Computed values

Crystal, Symmetry, experiment, Method, ΔH_f [eV atom⁻¹]
nickel monoaluminide, No. 166, "NiAl (CsCl type, Pm-3m): formation enthalpy -28.3 kcal/mol (298 K)", PBE, -0.42